{"compound": "amorphous InGaZnO4 of low density (5.53 g/cm³)", "system": "In atom (with a share of the trapped electrons; neighbours O at 2.14, 2.21, 2.22 and 2.56 Å; nearest metal Ga at 2.65 Å; 1.84 Å from the defect) at an O vacancy (charge 0; the missing O was bonded to 2 In and 1 Ga; nearest metals Ga at 1.8 Å, In at 1.8 Å, In at 2.7 Å, Ga at 2.9 Å and Zn at 3.3 Å)", "method": "r2SCAN", "remark": "such values missed their lab check, which had only other elements; a learned potential made the glass", "quadrupole coupling C_Q of ¹¹⁵In [MHz]": -392, "field-gradient asymmetry η": 0.35}
{"compound": "interstitial H near the interface of SiO2 on the polar faces of 4H-SiC", "system": "0.3 Å into the amorphous SiO2 from interface 2, the C face, (000-1), of 4H-SiC against SiO2, bonded to 1 C + 1 Si at charge +1, bonded to 1 Si at charge -1", "method": "r2SCAN", "remark": "one site in one model; shallow levels aren't counted; its depth differs with its charge", "stable charge with the Fermi level at the VBM of 4H-SiC [e]": 1, "stable charge with the Fermi level at the CBM of 4H-SiC [e]": -1}
{"compound": "Ag", "space_group": "Fm-3m", "system": "O migration by the interstitial mechanism, path: the lowest for long-range travel", "method": "r2SCAN", "remark": "a doubtful electronic state", "migration barrier [eV]": 0.51}
{"compound": "Al", "space_group": "Fm-3m", "system": "free-standing 3.91 nm thick (111) film, 17 atomic layers, 300 K, current along [10-1]", "method": "RPBE on rescaled r2SCAN geometries", "remark": "not checked against measurements", "ballistic conductance per width (Fermi level shifted by -0.2 eV) [G₀/nm]": 60.6, "ballistic conductance per width (Fermi level shifted by -0.1 eV) [G₀/nm]": 60.7, "ballistic conductance per width (Fermi level shifted by +0.1 eV) [G₀/nm]": 60.3, "ballistic conductance per width (Fermi level shifted by +0.2 eV) [G₀/nm]": 60.5}
{"compound": "gaseous Ir(EtCp)2", "system": "name: bis(ethylcyclopentadienyl)iridium", "method": "ωB97X-D3(BJ)", "shortest Ir-C distance (center to ligand) [Å]": 2.179, "longest Ir-C distance (center to ligand) [Å]": 2.437, "EtCp-Ir-EtCp angle [degrees]": 179}
{"compound": "transition state of the gas-phase reaction HfCl4 + cyclo[NHSiH2NHSiH2] → Hf(cyclo[NSiH2NHSiH2])Cl3 + HCl", "system": "singlet path; second reactant: a molecular model of a silazane ring of two Si; surface modeled: silicon nitride", "method": "ωB97X-D3(BJ)", "magnitude of the imaginary frequency [cm-1]": 143, "total Hirshfeld charge on the first reactant's atoms [e]": -0.02}
{"compound": "amorphous 3:1:2 indium-gallium-zinc oxide", "system": "O atom (neighbours Ga at 1.81 Å (which has 4 O), In at 2.08 Å (6 O), In at 2.24 Å (5 O); 3.18 Å from the defect) at interstitial H (charge -1; as H on metal; nearest metals In at 1.7 Å, In at 3.1 Å, In at 3.3 Å, Ga at 3.6 Å and Zn at 3.7 Å)", "method": "r2SCAN", "remark": "such values missed their lab check; a learned potential made the glass; usually not the lowest form at this charge", "quadrupole coupling C_Q of ¹⁷O [MHz]": 3.47, "field-gradient asymmetry η": 0.48}
{"compound": "Rh", "space_group": "Fm-3m", "method": "RPBE", "remark": "not checked against measurements", "Rh Frenkel pair formation energy (defects far apart) [eV]": 7.24}
{"compound": "gas-phase protolysis Ti(N(CH3)2)4 + HCOOH → Ti(N(CH3)2)3(HCOO) + HN(CH3)2", "method": "PW6B95-D3(BJ)//ωB97X-D3(BJ)", "remark": "the same calculation in ωB97M-V missed its lab check on transition metals' reaction enthalpies", "reaction enthalpy at 298 K [kJ/mol]": -82.8}
{"compound": "F adatom on Ir(211) precovered with 11.0 O atoms per nm²", "system": "A = 1.09 nm²", "method": "rev-vdW-DF2", "remark": "the search may have missed a lower arrangement of the layer", "net Bader charge on the adsorbate [e]": -0.55, "work function change on adsorption [eV]": 0.23, "highest harmonic wavenumber of the adsorbate [cm-1]": 367}
{"compound": "HfCl₄/(2×1)-O/W(110) with half a monolayer of threefold-site O", "system": "molecular adsorbate, areal density 0.88 nm⁻²", "method": "vdW-DF2", "remark": "not checked against measurements; partly dissociated, with a bond stretched by over 18%; at best metastable, as a reacted form is lower in r2SCAN+rVV10", "adsorption energy (negative if bound) [eV]": -1.00}
{"compound": "gaseous SeCl(OMe)⁺", "system": "doublet, cation of: chloro(methoxo)selenium", "method": "ωB97X-D3(BJ)", "Se-Cl distance [Å]": 2.074, "Se-O distance [Å]": 1.693, "Cl-Se-O angle [degrees]": 105}
{"compound": "the aqueous cleavage of the In-O bond of In(OH)2(H2O)-OIn(OH)2(H2O) (a cluster model of In2O3) by NH3", "system": "3 further explicit waters, etchant at 1 mol/L, a path on which the metal first binds the new group", "method": "PBE0-D3(BJ)/SMD//B3LYP-D4", "remark": "this method missed its lab check; the change with temperature is unreliable; the metal has fewer neighbors than in many solids, so may react far more easily than its film; the metal may hold too few waters; ωB97M-V's barriers on metals are below measured ones; forms with a further bridge, which can be much lower, were left out", "log10 of the Eyring rate per bond in s⁻¹ (80 °C, 1 mol/L of etchant)": 7.3}
{"compound": "Pca21-phase ZrO₂ doped with 6.25% Ga and 6.25% Sc (cation-site basis) and containing 3.12% compensating O vacancies (O-site basis)", "system": "stress-free, single Zr₂₈Ga₂Sc₂O₆₂ special quasirandom structure, lowest-barrier path found without constraints for polarization reversal in 32 formula units", "method": "r2SCAN+rVV10", "remark": "not checked against measurements; the polar phase is strongly distorted", "switching barrier [meV per formula unit]": 43.8}
{"compound": "the gas-phase reaction FeCp2 + H2O → FeCp(OH) + CpH", "method": "ωB97M-V//PBE0-D3(BJ)", "remark": "not checked against measurements; unsure, as CCSD(T) disagrees", "reaction enthalpy at 298 K [kJ/mol]": 116.5, "Gibbs energy of reaction at 298 K and 1 bar [kJ/mol]": 88, "Gibbs energy of reaction at 500 K and 1 bar [kJ/mol]": 69, "Gibbs energy of reaction at 700 K and 1 bar [kJ/mol]": 50}
{"compound": "Cd adatom on free-standing graphene with a hexavacancy (one six-membered ring missing) whose 6 rim atoms are replaced by O", "system": "adsorbed state, 66-atom supercell of the sheet", "method": "r2SCAN+rVV10", "work function (on the atom's side) [eV]": 4.24}